Relaxed structures from a DFT study of Ge on La's site next to interstitial O in La2O3 (P-3m1)

They can include metastable forms, forms that only their symmetry keeps from distorting, and reference structures, such as a clean host or a free molecule. Many lattices were held, and may come from another functional. Learned potentials proposed many of the starting structures, and made any amorphous part.

A supercell with the defect (1 Ge, 27 La and 43 O atoms, charge -1), relaxed in r2SCAN:
71
Lattice="9.8381 -3.408 0 1.9676 -10.224 -6.127 -1.9676 10.224 -6.127" pbc="T T T"
O 9.299 -3.178 -12.214
La 7.92 -4.5 -10.741
La -0.004 2.107 -10.704
La 5.855 -1.079 -10.632
Ge 1.995 -1.151 -10.524
O 3.499 -2.034 -10.071
O 0.521 -2.023 -9.996
O 2.027 0.56 -9.974
O 7.798 -2.241 -9.941
O 5.943 1.137 -9.921
O 9.88 -7.904 -8.371
O 8.007 -4.646 -8.35
O 5.86 -7.99 -8.279
O 0.121 2.147 -8.286
O 3.909 2.323 -8.324
O 3.942 -4.573 -8.179
O 5.839 -1.15 -8.175
O 7.927 2.368 -8.22
La 3.861 4.6 -7.689
La 7.889 -9.112 -7.646
La 1.918 -5.755 -7.581
La 6.001 -5.69 -7.629
La 7.898 -2.328 -7.576
La 5.939 1.183 -7.555
La 0.038 4.499 -7.626
La 9.902 -5.752 -7.52
O 2.044 -1.179 -7.456
La 2.066 1.124 -7.501
La 4.004 -2.354 -7.404
O 6.143 -3.588 -6.284
O 9.75 -10.28 -6.161
O 6.37 -10.041 -6.065
O 7.851 -6.887 -6.101
O 1.751 -3.782 -6.093
O 7.93 0.032 -6.122
O 4.119 0.381 -6.087
O 2.04 3.526 -6.135
O 0.159 6.309 -6.082
O -0.075 9.137 -6.134
O 3.904 -7.11 -5.97
O 9.674 -3.346 -5.993
O 6.112 3.541 -5.99
O 3.801 6.897 -5.987
O 3.936 -2.316 -4.879
La 1.91 -1.103 -4.74
La 5.941 -8.036 -4.624
La 3.863 -4.645 -4.633
La 7.845 -4.535 -4.591
La 5.883 -1.048 -4.619
La -0.044 2.225 -4.562
La 3.977 2.308 -4.569
La 7.998 2.311 -4.625
La 9.855 -7.964 -4.539
La 1.926 5.641 -4.534
O 5.857 -5.715 -3.986
O 9.822 -5.665 -3.975
O 1.971 1.157 -4.018
O 5.993 1.194 -3.962
O 1.943 -5.817 -3.93
O 7.79 -2.241 -3.933
O 3.962 4.597 -3.908
O 0.018 4.466 -3.836
O 2.135 -1.227 -2.473
O 3.936 -4.388 -2.285
O 5.655 -1.187 -2.273
O 7.839 -4.569 -2.151
O 0.003 2.16 -2.148
La 9.9 -5.59 -1.477
La 7.746 -2.244 -1.498
La 1.97 1.032 -1.49
La 3.787 -2.209 -1.142

A supercell with the defect (1 Ge, 27 La and 43 O atoms, charge -1), relaxed in HSE06:
71
Lattice="9.8381 -3.408 0 1.9676 -10.224 -6.127 -1.9676 10.224 -6.127" pbc="T T T"
O 9.27 -3.166 -12.202
La 7.93 -4.5 -10.734
La 0 2.1 -10.688
La 5.853 -1.079 -10.625
Ge 2 -1.155 -10.524
O 3.496 -2.031 -10.065
O 0.546 -2.027 -9.975
O 2.031 0.541 -9.957
O 7.794 -2.239 -9.93
O 5.949 1.133 -9.923
O 9.881 -7.906 -8.377
O 8.026 -4.651 -8.356
O 5.854 -7.988 -8.274
O 0.133 2.144 -8.273
O 3.914 2.334 -8.347
O 3.944 -4.583 -8.171
O 5.833 -1.149 -8.171
O 7.931 2.373 -8.224
La 3.835 4.609 -7.724
La 7.884 -9.116 -7.644
La 1.906 -5.761 -7.596
La 6.021 -5.679 -7.645
La 7.9 -2.333 -7.581
La 5.942 1.178 -7.57
La 0.036 4.501 -7.627
La 9.912 -5.763 -7.527
La 2.088 1.131 -7.51
La 4.009 -2.364 -7.408
O 2.048 -1.176 -7.382
O 6.166 -3.597 -6.31
O 9.74 -10.284 -6.187
O 2.07 3.546 -6.161
O 6.383 -10.045 -6.058
O 7.845 -6.888 -6.107
O 1.734 -3.823 -6.092
O 7.924 0.039 -6.118
O 4.141 0.44 -6.095
O 0.185 6.291 -6.078
O -0.083 9.136 -6.126
O 9.646 -3.339 -5.965
O 6.183 3.561 -5.962
O 3.767 6.918 -5.985
O 3.884 -7.165 -5.945
O 3.931 -2.308 -4.926
La 1.894 -1.095 -4.734
La 5.949 -8.032 -4.632
La 3.84 -4.644 -4.631
La 7.839 -4.526 -4.591
La 5.875 -1.036 -4.605
La -0.061 2.212 -4.552
La 3.98 2.31 -4.556
La 8 2.303 -4.622
La 9.857 -7.965 -4.532
La 1.928 5.628 -4.536
O 5.838 -5.704 -4.006
O 9.815 -5.666 -3.984
O 1.97 1.164 -4.031
O 1.938 -5.822 -3.92
O 7.771 -2.235 -3.926
O 5.99 1.194 -3.948
O 3.973 4.6 -3.909
O 0.023 4.454 -3.839
O 2.124 -1.219 -2.468
O 3.924 -4.378 -2.306
O 5.641 -1.185 -2.277
O 7.826 -4.57 -2.155
O -0.004 2.148 -2.156
La 9.885 -5.591 -1.491
La 7.738 -2.242 -1.495
La 1.966 1.039 -1.501
La 3.775 -2.203 -1.133

A supercell with the defect (1 Ge, 27 La and 43 O atoms, charge -1), relaxed in PBEsol:
71
Lattice="9.8381 -3.408 0 1.9676 -10.224 -6.127 -1.9676 10.224 -6.127" pbc="T T T"
O 9.272 -3.167 -12.199
La 7.937 -4.504 -10.733
La 0.001 2.099 -10.689
La 5.856 -1.077 -10.629
Ge 2.001 -1.155 -10.523
O 3.514 -2.041 -10.063
O 0.53 -2.035 -9.973
O 2.033 0.56 -9.952
O 7.797 -2.244 -9.93
O 5.945 1.136 -9.923
O 9.881 -7.912 -8.377
O 5.857 -7.986 -8.276
O 8.026 -4.646 -8.349
O 0.127 2.145 -8.27
O 3.917 2.333 -8.346
O 3.943 -4.587 -8.173
O 5.843 -1.144 -8.172
O 7.93 2.368 -8.228
La 3.835 4.61 -7.722
La 7.885 -9.116 -7.641
La 1.905 -5.76 -7.594
La 6.021 -5.678 -7.642
La 7.897 -2.334 -7.58
La 5.94 1.18 -7.567
La 0.037 4.5 -7.625
La 9.913 -5.769 -7.522
La 2.089 1.134 -7.506
La 4.014 -2.366 -7.409
O 2.049 -1.177 -7.39
O 6.163 -3.592 -6.32
O 9.733 -10.287 -6.186
O 2.072 3.551 -6.165
O 6.384 -10.044 -6.053
O 7.849 -6.889 -6.105
O 1.728 -3.822 -6.095
O 7.923 0.049 -6.103
O 4.136 0.438 -6.093
O 0.187 6.291 -6.076
O -0.081 9.138 -6.142
O 6.184 3.556 -5.962
O 3.766 6.919 -5.999
O 3.883 -7.164 -5.941
O 9.653 -3.343 -5.949
O 3.928 -2.31 -4.932
La 1.891 -1.091 -4.734
La 5.947 -8.032 -4.632
La 3.838 -4.65 -4.636
La 7.843 -4.527 -4.591
La 5.875 -1.033 -4.608
La -0.065 2.212 -4.552
La 3.981 2.312 -4.556
La 7.998 2.297 -4.625
La 9.854 -7.966 -4.533
La 1.929 5.629 -4.537
O 5.839 -5.703 -4.002
O 9.816 -5.667 -3.973
O 1.97 1.167 -4.019
O 1.936 -5.824 -3.92
O 7.768 -2.237 -3.925
O 5.987 1.194 -3.945
O 3.977 4.602 -3.905
O 0.024 4.456 -3.836
O 2.123 -1.217 -2.468
O 3.918 -4.384 -2.308
O 5.644 -1.182 -2.277
O 7.828 -4.569 -2.16
O -0.009 2.151 -2.159
La 9.884 -5.594 -1.492
La 7.736 -2.243 -1.494
La 1.965 1.043 -1.505
La 3.782 -2.207 -1.134

A supercell with the defect (1 Ge, 27 La and 43 O atoms, charge -1), relaxed in RPBE:
71
Lattice="9.8381 -3.408 0 1.9676 -10.224 -6.127 -1.9676 10.224 -6.127" pbc="T T T"
O 9.292 -3.176 -12.206
La 7.92 -4.501 -10.742
La -0.001 2.104 -10.703
La 5.854 -1.079 -10.633
Ge 1.996 -1.153 -10.519
O 3.513 -2.045 -10.057
O 0.507 -2.032 -9.991
O 2.029 0.575 -9.967
O 7.795 -2.237 -9.94
O 5.947 1.138 -9.921
O 9.879 -7.906 -8.37
O 5.861 -7.987 -8.278
O 8.01 -4.646 -8.348
O 0.123 2.147 -8.279
O 3.913 2.33 -8.324
O 3.942 -4.578 -8.174
O 5.837 -1.148 -8.172
O 7.929 2.37 -8.218
La 3.856 4.603 -7.69
La 7.891 -9.113 -7.642
La 1.915 -5.759 -7.58
La 6.003 -5.688 -7.627
La 7.897 -2.327 -7.575
La 5.94 1.183 -7.555
La 0.038 4.496 -7.623
La 9.898 -5.755 -7.517
O 2.044 -1.178 -7.456
La 2.072 1.131 -7.499
La 4.006 -2.358 -7.408
O 6.145 -3.588 -6.287
O 9.748 -10.28 -6.17
O 6.373 -10.036 -6.058
O 7.851 -6.887 -6.102
O 1.747 -3.792 -6.09
O 7.93 0.031 -6.124
O 4.123 0.39 -6.087
O 2.047 3.532 -6.144
O 0.162 6.304 -6.075
O -0.076 9.139 -6.145
O 3.903 -7.12 -5.968
O 9.668 -3.345 -5.985
O 6.12 3.545 -5.984
O 3.794 6.9 -5.992
O 3.935 -2.316 -4.873
La 1.907 -1.1 -4.739
La 5.943 -8.032 -4.627
La 3.859 -4.648 -4.634
La 7.844 -4.533 -4.591
La 5.882 -1.046 -4.617
La -0.049 2.221 -4.563
La 3.982 2.312 -4.57
La 7.998 2.31 -4.627
La 9.857 -7.965 -4.539
La 1.927 5.637 -4.535
O 5.854 -5.711 -3.992
O 9.82 -5.666 -3.976
O 1.973 1.163 -4.024
O 5.995 1.194 -3.959
O 1.942 -5.823 -3.928
O 7.784 -2.24 -3.93
O 3.963 4.599 -3.91
O 0.019 4.46 -3.836
O 2.137 -1.226 -2.478
O 3.934 -4.382 -2.29
O 5.65 -1.189 -2.273
O 7.837 -4.57 -2.148
O 0.003 2.155 -2.147
La 9.894 -5.592 -1.481
La 7.743 -2.242 -1.493
La 1.973 1.039 -1.495
La 3.792 -2.215 -1.153
